DFT results

crystal & case & theory & remark & reactive chemisorption energy, gas-phase reference (negative = exothermic) [eV] \\
\hline
H2S adsorbed on fluorinated bixbyite In2O3(111), with 3.4 bridging F per nm² & coverage 0.56 per nm², reacted: split into SH (on In) and H (on O), 1 S-H bond opened & RPBE-D3//r2SCAN+rVV10 & not checked against measurements; other products may be lower & -0.79 \\
Al2Cl6 adsorbed on α-cristobalite SiO2(101) with 4.9 single silanols per nm² & coverage 0.61 per nm², reacted: split into 2 × AlCl3 (on O), 2 Al-Cl bonds opened & RPBE-D3//r2SCAN+rVV10 & the same calculation in r2SCAN+rVV10 missed its lab check; other products may be lower & -1.49 \\
Si(nPr)Cl3 adsorbed on amorphous HfO2 with 6.7 OH per nm² & coverage 0.84 per nm², reacted: split into SiC3H7Cl2 (on O) and Cl (on Hf), 1 Si-Cl bond opened & ωB97M-V//r2SCAN+rVV10 & not checked against measurements; one small patch, and a learned potential made the glass; other products may be lower & -2.03 \\
HF adsorbed on fluorinated bixbyite Y2O3(111), with 9.3 F per nm² & coverage 0.52 per nm², reacted: split into F (on Y) and H (on O), 1 F-H bond opened & ωB97M-V//r2SCAN+rVV10 & not checked against measurements; one of several forms of this termination; other products may be lower & -1.58 \\
SO$_{2}$ on a Si(100)-(2×1) slab whose dimer atoms each carry one H & coverage 0.85 per nm², reacted: 1 of its O on 1 Si, its S on 1 Si, inserted into a surface bond, and in the surface 1 Si-Si bond opened & ωB97M-V//r2SCAN+rVV10 & not checked against measurements; other products may be lower & -0.83 \\
SiMe3Cl adsorbed on bare cubic TaN(100), distorted & coverage 0.65 per nm², reacted: split into SiC3H9 (on Ta) and Cl (on Ta), 1 Si-Cl bond opened & r2SCAN+rVV10 & this method missed its lab check; the thin slab distorts; the surface is metastable, as it has a lower form; other products may be lower & -2.17 \\
atomic O adsorbed on GaAs(110), with one OH on each top Ga and one H on each top As & coverage 0.74 per nm², reacted: OH (with H from the surface, on As) & r2SCAN+rVV10 & not checked against measurements; the surface is metastable, as it has a lower form; other products may be lower & -5.19 \\
HCOOH adsorbed on W(110)-(2×1)-O with 0.5 ML O in threefold hollows & coverage 0.88 per nm², reacted: split into CH2O (on W) and O (on W), 1 C-O bond opened & r2SCAN+rVV10 & not checked against measurements; other products may be lower & -2.22 \\
atomic O adsorbed on diamond(111), with one H on each top C atom & coverage 1.14 per nm², reacted: OH (with H from the surface, on C) & rev-vdW-DF2//r2SCAN+rVV10 & not checked against measurements; other products may be lower & -4.70 \\
MgCp2 adsorbed on bare Rh(111) & coverage 1.01 per nm², reacted: split into MgC5H5 (on Rh) and C5H5 (on Rh), 5 Mg-C bonds opened & rev-vdW-DF2 & the same calculation in r2SCAN+rVV10 missed its lab check; other products may be lower & -3.55 \\
InEt3 adsorbed on bare amorphous InGaZnO4 & coverage 0.86 per nm², reacted: split into InC4H10 (on O) and C2H5 (on In), 1 In-C bond opened & r2SCAN+rVV10 & not checked against measurements; one small patch, and a learned potential made the glass; other products may be lower & -2.98 \\
trimethylgallium (TMG) on pristine Cu$_{2}$O(111) & coverage 0.81 per nm², reacted: split into GaC2H6 (on O) and CH3O (with O from the surface, unbound), 1 Ga-C bond opened & ωB97M-V//r2SCAN+rVV10 & not checked against measurements; other products may be lower & -2.10 \\
CF2 adsorbed on bare β-Mo2N(001) & coverage 0.69 per nm², reacted: split into CF (on Mo) and F (on Mo), 1 C-F bond opened & r2SCAN+rVV10 & this method missed its lab check; the surface is metastable, as it has a lower form; other products may be lower & -5.09 \\
SiCl4 adsorbed on bare wurtzite ZnO(10-10) & coverage 0.75 per nm², reacted: split into SiCl3 (on O and Zn) and Cl (on Zn), 1 Si-Cl bond opened & HSE06-D3//r2SCAN+rVV10 & not checked against measurements; other products may be lower & -2.92 \\
HCl adsorbed on the hydroxylated (0001) surface of α-Al$_{2}$O$_{3}$, with 15.3 bridging OH groups per nm² & coverage 0.73 per nm², reacted: split into Cl (unbound) and H (on O), 1 Cl-H bond opened & rev-vdW-DF2//r2SCAN+rVV10 & not checked against measurements; other products may be lower & -0.98 \\
Mo(NMe2)4 adsorbed on TiN(111), with a full layer of O in the places of the next N, and H on one O in three & coverage 1.08 per nm², reacted: MoC8H27N4 (with H3 from the surface, on O) & r2SCAN+rVV10 & not checked against measurements; an idealized termination; other products may be lower & -2.19 \\
HCl adsorbed on GaN(10-10), with one OH on each top Ga and one H on each top N & coverage 1.01 per nm², reacted: split into Cl (unbound) and H (on O), 1 Cl-H bond opened & RPBE-D3//r2SCAN+rVV10 & not checked against measurements & -0.75 \\
MoOCl$_{4}$ on clean Ir(111) & coverage 0.98 per nm², reacted: split into MoOCl3 (on Ir) and Cl (on Ir), 1 Mo-Cl bond opened & rev-vdW-DF2 & the same calculation in r2SCAN+rVV10 missed its lab check; other products may be lower & -3.21 \\
(3-dimethylaminopropyl)dimethylindium adsorbed on bare β-Ga2O3(010) & coverage 0.73 per nm², reacted: split into InC6H15N (on Ga and O) and CH3 (on Ga), 1 In-C bond opened & ωB97M-V//r2SCAN+rVV10 & not checked against measurements; the surface is metastable, as it has a lower form; other products may be lower & -3.63 \\
XeF$_{2}$ on the (0001) face of hydroxylated hexagonal La$_{2}$O$_{3}$ with 10.0 OH/nm² & coverage 0.83 per nm², reacted: split into Xe (unbound) and 2 × F (on La), 2 Xe-F bonds opened & HSE06-D3//r2SCAN+rVV10 & not checked against measurements; one of several forms of this termination; the surface is metastable, as it has a lower form; other products may be lower & -4.74 \\
InI$_{3}$ on clean Cu(111) & coverage 1.14 per nm², reacted: split into In (on Cu) and 3 × I (on Cu), 3 I-In bonds opened & rev-vdW-DF2 & the same calculation in r2SCAN+rVV10 missed its lab check; counts from the monomer, though the vapour can be largely dimers; other products may be lower & -3.67 \\
Hf(MeCp)2Me(OMe) adsorbed on Ru(0001), with a quarter layer of O in hcp hollows (2×2) & coverage 0.57 per nm², reacted: split into HfC13H17O (on O) and CH3 (on Ru), 1 Hf-C bond opened & rev-vdW-DF2 & not checked against measurements; other products may be lower & -2.36 \\
Hf(NEtMe)4 adsorbed on hydroxylated monoclinic ZrO2(-111), with 4.5 bridging OH per nm² & coverage 0.75 per nm², reacted: HfC12H33N4 (with H from the surface, on O and Zr) & ωB97M-V//r2SCAN+rVV10 & not checked against measurements; other products may be lower & -2.81 \\
F2 adsorbed on β-Si3N4(0001) with 6.0 NH2 and 6.0 NH per nm² & coverage 0.67 per nm², reacted: split into NH2F (with NH2 from the surface, unbound) and F (on Si), 1 F-F bond opened & RPBE-D3//r2SCAN+rVV10 & not checked against measurements & -3.87 \\